Simulation summary

1. a free-standing (001) film of 6 cation layers cut from polar orthorhombic (Pca21) ZrO2, polar axis c, in-plane lattice relaxed, with areas as cut, with 1 × (OH⁻ added on the positive face and H⁺ added on the negative face) per 27 Å² cell: r²SCAN+rVV10 (remark: not checked against measurements) mean bond length in cation plane 1 from the P+ surface 2.094 Å, mean bond length in cation plane 2 from the P+ surface 2.150 Å, mean bond length in cation plane 3 from the P+ surface 2.145 Å, mean bond length in cation plane 4 from the P+ surface 2.146 Å, mean bond length in cation plane 5 from the P+ surface 2.146 Å, mean bond length in cation plane 6 from the P+ surface 2.108 Å
2. vacuum-separated HfO2 (001) slab containing 8 cation layers and constructed from the monoclinic structure (space group P21/c), with 2 H2O taken up on each face per 26 Å² cell: r²SCAN+rVV10 (remark: not checked against measurements) average bond distance in metal layer 1 counting inward from the surface (mean of top and bottom) 2.131 Å, average bond distance in metal layer 2 counting inward from the surface (mean of top and bottom) 2.123 Å, average bond distance in metal layer 3 counting inward from the surface (mean of top and bottom) 2.125 Å, average bond distance in metal layer 4 counting inward from the surface (mean of top and bottom) 2.125 Å
3. substrate-free Hf0.5Zr0.5O2 film with a thickness of 3 cation layers, cut parallel to the (110) plane of the polar Pca21 crystal, polar axis c, Hf and Zr in alternate planes, bare: r²SCAN+rVV10 (remark: not checked against measurements; it may have no barrier to the lower form; only metastable) layer-averaged bond length for cation layer 1 (layer 1 at the face with the higher vacuum level) 2.040 Å, layer-averaged bond length for cation layer 2 (layer 1 at the face with the higher vacuum level) 2.142 Å, layer-averaged bond length for cation layer 3 (layer 1 at the face with the higher vacuum level) 2.071 Å